Calculated properties

1. Y/Ta co-substituted anatase TiO₂ with 1 Y and 1 Ta on the Ti sublattice per 16 f.u., lowest-energy configuration found, zero stress, space group P1, axes of the ideal anatase cell with a ≤ b: GGA-PBEsol (remark: the same calculation in r2SCAN+rVV10 missed its lab check; the cell is polar, so this may be a frozen ferroelectric's response) a-axis soft-mode frequency 238 cm-1, ω_soft (E ∥ b) 232 cm-1, frequency of the soft mode polarized along c 305 cm-1, Δε_soft/ε_ion along a 0.36, fraction of the b-axis ionic permittivity due to the soft mode 0.12, fraction of the c-axis ionic permittivity due to the soft mode 0.23
2. perovskite-phase SrTiO₃, (110) film at +1% biaxial strain, space group Cc, pseudocubic axes a ≤ b: DFT-LDA (remark: the same calculation in r2SCAN+rVV10 missed its lab check; the cell is polar, so this may be a frozen ferroelectric's response; r2SCAN+rVV10 missed a lab check of how strain shifts anatase's soft mode; omits the quantum motion that keeps real SrTiO3 non-polar) a-axis soft-mode frequency 53 cm-1, ω_soft (E ∥ b) 53 cm-1, frequency of the soft mode polarized along c 29 cm-1, Δε_soft/ε_ion along a 0.31, fraction of the b-axis ionic permittivity due to the soft mode 0.31, fraction of the c-axis ionic permittivity due to the soft mode 0.48
3. perovskite SrHfO3 with 1 Al for Hf and 1 F for O in 8 formula units, lowest arrangement found, stress-free, space group P1, pseudocubic axes a ≤ b ≤ c: r2SCAN+rVV10 (remark: this method missed its lab check) a-axis soft-mode frequency 81 cm-1, ω_soft (E ∥ b) 209 cm-1, frequency of the soft mode polarized along c 81 cm-1, Δε_soft/ε_ion along a 0.07, fraction of the b-axis ionic permittivity due to the soft mode 0.09, fraction of the c-axis ionic permittivity due to the soft mode 0.10
4. Ca₃Sn₂O₇ (Ruddlesden-Popper), fully relaxed, space group Cmc2_1, axes of the ideal Ruddlesden-Popper cell with a ≤ b: GGA-PBEsol (remark: the same calculation in r2SCAN+rVV10 missed its lab check) a-axis soft-mode frequency 173 cm-1, ω_soft (E ∥ b) 173 cm-1, frequency of the soft mode polarized along c 94 cm-1, Δε_soft/ε_ion along a 0.16, fraction of the b-axis ionic permittivity due to the soft mode 0.16, fraction of the c-axis ionic permittivity due to the soft mode 0.12
5. perovskite SrTiO₃:Nb,N (1 Nb_Ti + 1 N_O per 4 f.u.), most stable configuration found, fully relaxed, P4 symmetry, pseudocubic a ≤ b ≤ c: DFT-LDA (remark: the same calculation in r2SCAN+rVV10 missed its lab check; functionals disagree on whether it's polar; the cell is polar, so this may be a frozen ferroelectric's response; omits the quantum motion that keeps real SrTiO3 non-polar) a-axis soft-mode frequency 61 cm-1, ω_soft (E ∥ b) 61 cm-1, frequency of the soft mode polarized along c 161 cm-1, Δε_soft/ε_ion along a 0.51, fraction of the b-axis ionic permittivity due to the soft mode 0.51, fraction of the c-axis ionic permittivity due to the soft mode 0.31
6. perovskite-phase NdGaO₃, Pnma structure fully optimized at 0 GPa, pseudocubic axes chosen so that a ≤ b ≤ c: GGA-PBEsol (remark: the same calculation in r2SCAN+rVV10 missed its lab check) a-axis soft-mode frequency 178 cm-1, ω_soft (E ∥ b) 174 cm-1, frequency of the soft mode polarized along c 174 cm-1, Δε_soft/ε_ion along a 0.28, fraction of the b-axis ionic permittivity due to the soft mode 0.12, fraction of the c-axis ionic permittivity due to the soft mode 0.12
7. perovskite-phase SrZrO₃, (111) epitaxial film at a biaxial misfit strain of -2%, P21/c phase, pseudocubic axes chosen so that a ≤ b ≤ c: DFT-LDA (remark: the same calculation in r2SCAN+rVV10 missed its lab check; r2SCAN+rVV10 missed a lab check of how strain shifts anatase's soft mode) a-axis soft-mode frequency 119 cm-1, ω_soft (E ∥ b) 197 cm-1, frequency of the soft mode polarized along c 197 cm-1, Δε_soft/ε_ion along a 0.12, fraction of the b-axis ionic permittivity due to the soft mode 0.22, fraction of the c-axis ionic permittivity due to the soft mode 0.22
8. rutile cell of 8 TiO₂ formula units with 1 Ti replaced with Ba and 1 O atom removed, lowest-energy config. found, stress = 0, SG Cm, ideal rutile axes, a ≤ b: DFT-LDA (remark: the same calculation in r2SCAN+rVV10 missed its lab check; the rutile cell is partly reconstructed; undoped rutile TiO2 comes out much too soft) a-axis soft-mode frequency 238 cm-1, ω_soft (E ∥ b) 238 cm-1, frequency of the soft mode polarized along c 213 cm-1, Δε_soft/ε_ion along a 0.15, fraction of the b-axis ionic permittivity due to the soft mode 0.15, fraction of the c-axis ionic permittivity due to the soft mode 0.17
9. In/Mo co-substituted anatase TiO₂ with 2 In and 1 Mo on the Ti sublattice per 8 f.u., lowest-energy configuration found, zero stress, space group P1, axes of the ideal anatase cell with a ≤ b: GGA-PBEsol (remark: the same calculation in r2SCAN+rVV10 missed its lab check; the cell is polar, so this may be a frozen ferroelectric's response) a-axis soft-mode frequency 144 cm-1, ω_soft (E ∥ b) 45 cm-1, frequency of the soft mode polarized along c 217 cm-1, Δε_soft/ε_ion along a 0.10, fraction of the b-axis ionic permittivity due to the soft mode 0.24, fraction of the c-axis ionic permittivity due to the soft mode 0.10
10. perovskite SrTiO₃:Y,Ta (1 Y_Ti + 1 Ta_Ti per 4 f.u.), most stable configuration found, fully relaxed, P1 symmetry, pseudocubic a ≤ b ≤ c: DFT-LDA (remark: the same calculation in r2SCAN+rVV10 missed its lab check; the cell is polar, so this may be a frozen ferroelectric's response; omits the quantum motion that keeps real SrTiO3 non-polar) a-axis soft-mode frequency 70 cm-1, ω_soft (E ∥ b) 230 cm-1, frequency of the soft mode polarized along c 86 cm-1, Δε_soft/ε_ion along a 0.37, fraction of the b-axis ionic permittivity due to the soft mode 0.22, fraction of the c-axis ionic permittivity due to the soft mode 0.11
11. MgO in the rock-salt structure with Be occupying 4 of the 16 Mg sites in the cell, one quasi-random cell, (111) film clamped to the lattice of TiN, space group P1, pseudocubic axes a ≤ b ≤ c: DFT-LDA (remark: the same calculation in r2SCAN+rVV10 missed its lab check; for one orientation of the dopants; r2SCAN+rVV10 missed a lab check of how strain shifts anatase's soft mode) a-axis soft-mode frequency 379 cm-1, ω_soft (E ∥ b) 379 cm-1, frequency of the soft mode polarized along c 387 cm-1, Δε_soft/ε_ion along a 0.13, fraction of the b-axis ionic permittivity due to the soft mode 0.07, fraction of the c-axis ionic permittivity due to the soft mode 0.06
12. perovskite-phase SrHfO₃, film orientation: (001), biaxial strain: -2%, SG: P21/m, axes: pseudocubic, a ≤ b: r2SCAN+rVV10 (remark: this method missed its lab check; r2SCAN+rVV10 missed a lab check of how strain shifts anatase's soft mode) a-axis soft-mode frequency 141 cm-1, ω_soft (E ∥ b) 132 cm-1, frequency of the soft mode polarized along c 90 cm-1, Δε_soft/ε_ion along a 0.17, fraction of the b-axis ionic permittivity due to the soft mode 0.21, fraction of the c-axis ionic permittivity due to the soft mode 0.13
13. anatase-phase TiO₂ with 1 Ti replaced by Ta and 1 O replaced by N in a cell of 16 formula units, lowest-energy config. found, stress = 0, SG Pm, ideal anatase axes a ≤ b: r2SCAN+rVV10 (remark: this method missed its lab check) a-axis soft-mode frequency 244 cm-1, ω_soft (E ∥ b) 226 cm-1, frequency of the soft mode polarized along c 335 cm-1, Δε_soft/ε_ion along a 0.70, fraction of the b-axis ionic permittivity due to the soft mode 0.10, fraction of the c-axis ionic permittivity due to the soft mode 0.66
14. MgO in the rock-salt structure with Be occupying 1 of the 16 Mg sites in the cell, film orientation: (001), biaxial strain: 0%, SG: R3m, axes: pseudocubic, a ≤ b: DFT-LDA (remark: the same calculation in r2SCAN+rVV10 missed its lab check; r2SCAN+rVV10 missed a lab check of how strain shifts anatase's soft mode) a-axis soft-mode frequency 392 cm-1, ω_soft (E ∥ b) 392 cm-1, frequency of the soft mode polarized along c 392 cm-1, Δε_soft/ε_ion along a 0.13, fraction of the b-axis ionic permittivity due to the soft mode 0.13, fraction of the c-axis ionic permittivity due to the soft mode 0.13
15. anatase TiO2 with 2 W for Ti and 1 Ti vacancy in 8 formula units, lowest arrangement found, stress-free, space group P2, the ideal anatase cell's axes a ≤ b: DFT-LDA (remark: the same calculation in r2SCAN+rVV10 missed its lab check) a-axis soft-mode frequency 191 cm-1, ω_soft (E ∥ b) 191 cm-1, frequency of the soft mode polarized along c 295 cm-1, Δε_soft/ε_ion along a 0.14, fraction of the b-axis ionic permittivity due to the soft mode 0.14, fraction of the c-axis ionic permittivity due to the soft mode 0.13
16. rutile (100) TiO₂/SnO₂ SL, 2/2 cation-layer stacking, stress-free Pc structure, axes of the ideal rutile cell: DFT-LDA (remark: the same calculation in r2SCAN+rVV10 missed its lab check; the cell is polar, so this may be a frozen ferroelectric's response; undoped rutile TiO2 comes out much too soft) a-axis soft-mode frequency 223 cm-1, ω_soft (E ∥ b) 212 cm-1, frequency of the soft mode polarized along c 105 cm-1, Δε_soft/ε_ion along a 0.24, fraction of the b-axis ionic permittivity due to the soft mode 0.28, fraction of the c-axis ionic permittivity due to the soft mode 0.44
17. rutile cell of 16 TiO₂ formula units with 2 Ti replaced with Al and 1 O atom removed, epitaxial (101) film at a biaxial strain of +1%, most stable of the arrangements tested, P1 structure, in the ideal rutile frame: r2SCAN+rVV10 (remark: this method missed its lab check; the rutile cell can't hold a distortion that may lower it; for one orientation of the dopants; the cell is polar, so this may be a frozen ferroelectric's response; r2SCAN+rVV10 missed a lab check of how strain shifts anatase's soft mode; undoped rutile TiO2 comes out much too soft) a-axis soft-mode frequency 68 cm-1, ω_soft (E ∥ b) 68 cm-1, frequency of the soft mode polarized along c 61 cm-1, Δε_soft/ε_ion along a 0.12, fraction of the b-axis ionic permittivity due to the soft mode 0.13, fraction of the c-axis ionic permittivity due to the soft mode 0.68
18. r-TiO₂ (rutile phase), (100) film clamped to the lattice of IrO2, space group Pnn2, the ideal rutile cell's axes: GGA-PBEsol (remark: the same calculation in r2SCAN+rVV10 missed its lab check; the cell is polar, so this may be a frozen ferroelectric's response; r2SCAN+rVV10 missed a lab check of how strain shifts anatase's soft mode; undoped rutile TiO2 comes out much too soft) a-axis soft-mode frequency 175 cm-1, ω_soft (E ∥ b) 177 cm-1, frequency of the soft mode polarized along c 264 cm-1, Δε_soft/ε_ion along a 0.77, fraction of the b-axis ionic permittivity due to the soft mode 0.75, fraction of the c-axis ionic permittivity due to the soft mode 0.91
19. perovskite-type CaTiO₃ in which zirconium replaces 5 of the titanium atoms in 8 formula units, single stress-free SQS cell, P1, axes a_pc ≤ b_pc ≤ c_pc: r2SCAN+rVV10 (remark: this method missed its lab check; the cell is polar, so this may be a frozen ferroelectric's response) a-axis soft-mode frequency 201 cm-1, ω_soft (E ∥ b) 81 cm-1, frequency of the soft mode polarized along c 185 cm-1, Δε_soft/ε_ion along a 0.34, fraction of the b-axis ionic permittivity due to the soft mode 0.22, fraction of the c-axis ionic permittivity due to the soft mode 0.06
20. Ruddlesden-Popper Sr4Ti3O10 with 1 La for Sr and 1 Al for Ti in 2 formula units, lowest arrangement found, stress-free, space group C2, the ideal Ruddlesden-Popper cell's axes a ≤ b: DFT-LDA (remark: the same calculation in r2SCAN+rVV10 missed its lab check; the soft mode is very sensitive to the pseudopotentials) a-axis soft-mode frequency 45 cm-1, ω_soft (E ∥ b) 147 cm-1, frequency of the soft mode polarized along c 200 cm-1, Δε_soft/ε_ion along a 0.11, fraction of the b-axis ionic permittivity due to the soft mode 0.29, fraction of the c-axis ionic permittivity due to the soft mode 0.19
21. rutile TiO2 with 2 Bi for Ti and 1 O vacancy in 16 formula units, lowest arrangement found, stress-free, space group Cm, the ideal rutile cell's axes a ≤ b: r2SCAN+rVV10 (remark: this method missed its lab check; the rutile cell can't hold a distortion that may lower it; the cell is polar, so this may be a frozen ferroelectric's response; undoped rutile TiO2 comes out much too soft) a-axis soft-mode frequency 53 cm-1, ω_soft (E ∥ b) 53 cm-1, frequency of the soft mode polarized along c 53 cm-1, Δε_soft/ε_ion along a 0.11, fraction of the b-axis ionic permittivity due to the soft mode 0.11, fraction of the c-axis ionic permittivity due to the soft mode 0.47
22. rutile-structured TiO₂ with Ti-site co-substitution of 4 Al and 4 Ta per 8-f.u. supercell, most favorable arrangement found, cell and ions relaxed, space group P4̄21m, axes referred to ideal rutile, a ≤ b: r2SCAN+rVV10 (remark: this method missed its lab check; undoped rutile TiO2 comes out much too soft) a-axis soft-mode frequency 132 cm-1, ω_soft (E ∥ b) 132 cm-1, frequency of the soft mode polarized along c 359 cm-1, Δε_soft/ε_ion along a 0.37, fraction of the b-axis ionic permittivity due to the soft mode 0.37, fraction of the c-axis ionic permittivity due to the soft mode 0.76
23. perovskite BaTiO₃ with 2 substitutional Y_Ba and 1 V_Ba in 8 formula units, most favorable arrangement found, cell and ions relaxed, space group P4mm, referred to pseudo-cubic axes a ≤ b ≤ c: r2SCAN+rVV10 (remark: this method missed its lab check; functionals give different forms of the perovskite cell; the cell is polar, so this may be a frozen ferroelectric's response) a-axis soft-mode frequency 192 cm-1, ω_soft (E ∥ b) 192 cm-1, frequency of the soft mode polarized along c 176 cm-1, Δε_soft/ε_ion along a 0.29, fraction of the b-axis ionic permittivity due to the soft mode 0.29, fraction of the c-axis ionic permittivity due to the soft mode 0.22
24. perovskite SrTiO₃ with 1 substitutional In_Ti and 1 interstitial H in 4 formula units, most stable configuration found, fully relaxed, P1 symmetry, pseudocubic a ≤ b ≤ c: GGA-PBEsol (remark: the same calculation in r2SCAN+rVV10 missed its lab check; the cell is polar, so this may be a frozen ferroelectric's response; omits the quantum motion that keeps real SrTiO3 non-polar) a-axis soft-mode frequency 95 cm-1, ω_soft (E ∥ b) 49 cm-1, frequency of the soft mode polarized along c 185 cm-1, Δε_soft/ε_ion along a 0.22, fraction of the b-axis ionic permittivity due to the soft mode 0.45, fraction of the c-axis ionic permittivity due to the soft mode 0.17